Simulation summary

HSE06 on r2SCAN geometries gives an O atom (bonded to 3 Ga at 1.86 to 2.10 Å) in amorphous oxide of In and Ga in the atomic ratio 1:5 (defect-free, quenched sample 1) (remark: such values missed their lab check; a learned potential made the glass; the sign means little, as η is near 1) an electric quadrupole coupling constant C_Q of the O-17 nucleus of 4.08 MHz. PBEsol on HSE06 geometries predicts that the model's 2 Hf atoms bonded to six O in the orthorhombic Hf0.5Zr0.5O2 in a stack of orthorhombic Hf0.5Zr0.5O2(100)/amorphous SiO2 stack (remark: atoms' shifts narrowly missed their lab check; one small model of the interface; the alloy is an ordered stand-in; the frozen core made Hf's shifts 21% too large in test molecules) has a mean initial-state Hf 4f binding-energy shift (relative to the mean line inside the orthorhombic Hf0.5Zr0.5O2) of 0.22 eV, a lowest initial-state Hf 4f binding-energy shift (relative to the mean line inside the orthorhombic Hf0.5Zr0.5O2) of 0.08 eV and a highest initial-state Hf 4f binding-energy shift (relative to the mean line inside the orthorhombic Hf0.5Zr0.5O2) of 0.37 eV.